formula; symmetry; functional; smallest interatomic separation [Å]
ordered Ge0.5Si0.5O2; P21; DFT-PBEsol; 1.620
ordered Sc0.5In0.5N; C2/m; DFT-PBEsol; 2.188
LiAgTa2Te6; C2/m; DFT-PBEsol; 2.655
MnFe2Co2; C2/m; DFT-PBE; 2.450